DFT results

Crystal; Case; Theory; Remark; Result
one F atom on free-standing single-layer 1H-WS2 with an opposite-face S divacancy of minimal separation; at the transition state for passing through; RPBE-D3(0) on r2SCAN+rVV10 geometries; bonds of the sheet break open; "total spin magnetic moment 1 μB; maximum magnitude of an atomic moment opposed to the main moment, PAW-sphere integrated 0.74 μB; largest absolute atomic moment inside the PAW augmentation sphere 0.78 μB"
C on O's site with added H near the interface of amorphous SiO2 on amorphous InGaZnO4; 6.4 Å into the amorphous InGaZnO4 from interface 2; HSE06; "one site in one model; its depth differs with its charge"; total spin moment in charge state +7 0.00 μB
oxygen vacancy near the a-ZrO2/a-SiO2 interface; 1.3 Å into the amorphous ZrO2 from interface 2, at a site bonded to 3 Zr; HSE06; one site in one model; "total spin moment in charge state +1 1 μB; shortest Zr···Zr separation across the vacancy, charge state +1 3.18 Å; peak single-atom spin from Hirshfeld population analysis, on Zr, in the +1 charge state 0.30 μB"
interstitial C near the interface of Al2O3 on 4H-SiC(0001); 3.6 Å into the 4H-SiC from interface 2, the C face, (000-1), of 4H-SiC against Al2O3, bonded to 1 C + 3 Si at charge +2, bonded to 1 C + 3 Si at charge -2; HSE06; one site in one model; "total spin moment in charge state -1 1 μB; length of the shortest bond formed by the C atom, with C, in the -1 charge state 1.431 Å; IAO charge of the C atom, charge state -1 -0.80 e; peak single-atom spin from Hirshfeld population analysis, on C, in the -1 charge state 0.39 μB"